{"formula": "Rh2S3", "sg": "R-3c, No. 167", "xc": "r2SCAN", "enthalpy of formation [eV per atom]": -0.6, "measured": "Rh2S3 (Pbcn): formation enthalpy -262.8 kJ/mol (298 K)"}
{"formula": "CaPtAl4Si2", "sg": "P-3m1", "xc": "PBEsol", "enthalpy of formation [eV per atom]": -0.5}
{"formula": "0.7-µm-thick Al3InAsP3 layer doped at 1 × 10¹⁵ cm⁻³", "xc": "VASP (mBJ)", "breakdown voltage [V]": 50.0, "ionization threshold energy for electrons [eV]": 3.60, "electron drift velocity under breakdown conditions [10⁷ cm/s]": 0.597}
{"formula": "Na3MoO4Cl", "sg": "P4/nmm", "xc": "r²SCAN+U", "enthalpy of formation [eV per atom]": -2.1}
{"formula": "2H-CdI2", "sg": "P-3m1", "case": "(01-12) surface", "xc": "r²SCAN+D4", "E_surf [J/m2]": 0.2}
{"formula": "Th2Zr3Pt3", "sg": "Cmcm", "xc": "r2SCAN", "volume [Å³/atom]": 23}
{"formula": "CH2Cl2", "xc": "Quantum ESPRESSO (B86bPBE-XDM)", "molar lattice energy [kJ/mol]": 39.5, "density [g/cc]": 1.76}
{"formula": "LiZnVO4", "sg": "R3", "xc": "r2SCAN", "net magnetization [μB per atom]": 0.0}
{"formula": "Y2GeCl2", "sg": "R-3m, No. 166", "xc": "r²SCAN+rVV10", "theoretical bandgap energy [eV]": 0.3}
{"formula": "Pb4O3IF", "sg": "P42/mnm, No. 136", "xc": "r²SCAN+rVV10", "net magnetization [μB per atom]": 0.0}
{"formula": "Cs2BeTiO4", "sg": "F-43m, No. 216", "xc": "r2SCAN", "stabilisation energy of the self-trapped hole relative to the delocalised hole [eV]": 0.31, "STH level depth [eV]": 0.84}
{"formula": "Te3I", "sg": "P4/nmm, No. 129", "xc": "rev-vdW-DF2", "enthalpy of formation [eV per atom]": 0.1}
{"formula": "descloizite (PbZnVO4(OH))", "xc": "r2SCAN", "density [g/cc]": 6.21, "decomposition energy (negative if stable) [meV/atom]": -34, "cohesion energy [eV per atom]": 4.75, "measured": "density 6.2 g/cm³ (descloizite)"}
{"formula": "YCCl", "sg": "C2/m, No. 12", "xc": "r²SCAN+rVV10", "sliding barrier ΔE_slide [meV/Å²]": 0.99}
{"formula": "TiP", "sg": "P63/mmc, No. 194", "xc": "r2SCAN", "enthalpy of formation [eV per atom]": -1.3, "measured": "formation enthalpy -283 kJ/mol, or -1.47 eV/atom (hexagonal, 298 K)"}
{"formula": "LaCuPb (10-12)", "sg": "P63mc, No. 186", "xc": "learned potential, on a structure that it relaxed and DFT didn't", "E_ads(N) from an ML potential on its own relaxed geometry without DFT relaxation [eV]": -1.31}
{"formula": "Sr2CeO4", "sg": "Pbam, No. 55", "xc": "r2SCAN", "density [g/cc]": 5.51, "decomposition energy (negative if stable) [meV/atom]": -36, "cohesion energy [eV per atom]": 6.04}
{"formula": "MAX-phase Mo2GaC (0001)", "xc": "r2SCAN", "E_surf [J/m2]": 2.4}
{"formula": "Ta7AsSe2", "sg": "P21/m, No. 11", "xc": "r2SCAN", "density [g/cc]": 13.43, "cohesion energy [eV per atom]": 6.78, "D(E_F) [per eV per atom]": 0.493}
{"formula": "Pt2In2Sn", "sg": "P63/mmc, No. 194", "xc": "LDA", "net magnetization [μB per atom]": 0.0}
{"formula": "Ba2Pd2In", "sg": "C2/c, No. 15", "xc": "r2SCAN", "density [g/cc]": 7.08, "decomposition energy (negative if stable) [meV/atom]": -9, "cohesion energy [eV per atom]": 3.59, "D(E_F) [per eV per atom]": 0.31}
{"formula": "NaAg2BiCl6", "sg": "R-3, No. 148", "xc": "r²SCAN+rVV10", "CBM effective mass [mₑ]": 1.15}
{"formula": "LaRh2In", "sg": "Fm-3m, No. 225", "xc": "PBE", "enthalpy of formation [eV per atom]": -0.6}
{"formula": "Pt2Ga3", "sg": "P-3m1, No. 164", "xc": "r²SCAN, with faces that PET-OMat relaxed and DFT didn't", "formation energy ΔE_f of a 5 nm nanocrystal, based on slabs optimized with a machine-learning force field alone [eV per atom]": -0.537}